Computed values

formula	symmetry	case	method	remark	result
PbSn2S2Se	Cmc21, #36	-	DFT-HSE06	-	computed bandgap 0.53 eV
(0001) Fe3Si surface	P63/mmc, #194	4.1 Å thin film	DFT-r2SCAN	-	electronic density of states near the Fermi level (within about 0.2 eV) 1.081 states/eV per atom; electron spin polarization in an energy window around EF -51.30 %; largest local spin magnetic moment μ_spin 2.742 Bohr magnetons
Hf2PtSe3Te3	Cm, #8	freestanding sheet, layer count 1	HSE12s	doubtful: the cells may differ in a second way, such as a distortion that only some of them made, so their differences needn't come from the stated change	computed bandgap 0.88 eV
In2B2As3Sb	Cm	-	DFT-HSE06	-	electronic density of states near the Fermi level (within about 0.4 eV) 0.101 states/eV per atom
Rh3Sn	Pm-3m	Zn substituting for Sn, 11.1% Zn	DFT-r2SCAN	-	electronic density of states near the Fermi level (within about 0.4 eV) 0.986 states/eV per atom
TiTaNb	P3m1, #156	neutral Ta vacancy, 27-atom simulation cell, with respect to the elemental phases	BEEF-vdW	doubtful: it includes the strain energy of another functional's geometry	defect formation enthalpy ΔHf 2.32 eV
YRh3P	I4mm, #107	Ag dopant on a Rh site (12-fold site), 1-in-15 replacement	DFT-PBEsol	-	energy of substitution 0.97 eV
CuGeF6	P-1	neutral Cu-on-Ge antisite, 32-atom cell	r2SCAN+D3(BJ)-ATM	-	M_tot per cell 7 Bohr magnetons; largest local spin magnetic moment μ_spin 1.188 Bohr magnetons